Simulation summary

r²SCAN predicts that neutral V$_{Cr}$ in tetragonal Fe$_2$Mn$_5$Cr (I4/mmm) (32-atom supercell) (remark: doubtful) has a spin polarisation near the Fermi level of -36.02 %, a net spin moment of the cell of 79.43 μB and a largest spin moment on one atom of 3.628 μB. r²SCAN predicts that a (110)-oriented tetragonal ordered Hf$_{2.5}$Zr$_{0.5}$Co$_2$ surface (P4/mmm) (film thickness 4.4 Å) (remark: doubtful) has a spin polarisation near the Fermi level of -15.24 %. vdW-DF-cx predicts that Nb$_{Pt}$ (site 1 of 2) in trigonal Pt$_3$VS$_8$ (P$\bar{3}$m1) (sublattice concentration 1/9) (remark: doubtful: the run may have ended in a false, metastable or unconverged electronic or spin state) has a spin polarisation near the Fermi level of 38.37 % and a net spin moment of the cell of 3.25 μB. r²SCAN predicts that a (10$\bar{1}$1)-oriented trigonal U$_2$PN$_2$ surface (P$\bar{3}$m1) (film thickness 8.7 Å) has a spin polarisation near the Fermi level of 98.48 % and a largest spin moment on one atom of 1.925 μB. r²SCAN predicts that a (100) film of Sr2Ni3 (about 8 Å thick, with Ca for the outermost Sr) has a spin polarisation near the Fermi level of -46.54 % and a largest spin moment on one atom of 0.661 μB. HSE gives the (110) surface of MnNiSn (F-43m) (4.1 Å film) (remark: doubtful) a spin polarisation near the Fermi level of -17.65 %. vdW-DF-C09 gives a (100)-oriented tetragonal Mn$_2$YSi$_2$ surface (I4/mmm) (film thickness 3.8 Å) (remark: doubtful) a spin polarisation near the Fermi level of -26.46 %. HISS predicts that monoclinic Pd$_{12}$RhCo$_2$ (C2/m) has a spin polarisation near the Fermi level of -54.23 % and a largest spin moment on one atom of 2.509 μB. WC predicts that the (110) surface of TiVC (I-42d) (7.3 Å film) has a spin polarisation near the Fermi level of 22.45 % and a largest spin moment on one atom of 1.685 μB. GGA-PBEsol predicts that I$_{Te}$ (6-fold site) in a sheet of gadolinium tritelluride (sublattice concentration 1/24) (remark: doubtful) has a spin polarisation near the Fermi level of -20.84 %. r²SCAN gives Ir substituting for Ru (site 1 of 2) in RuCu3O6 (R-3) (1 in 4) (remark: doubtful: the cells may be in different spin or electronic states, so their differences needn't come from the stated change) a spin polarisation near the Fermi level of 43.99 %, a net spin moment of the cell of 5.001 μB and a largest spin moment on one atom of 1.264 μB. r²SCAN+rVV10 gives neutral Ni$_{Si}$ (9-fold site) in hexagonal Ni$_6$HfSi$_4$ (P$\bar{6}$m2) (33-atom supercell) a spin polarisation near the Fermi level of -14.03 %, a net spin moment of the cell of 1.073 μB and a largest spin moment on one atom of 0.907 μB.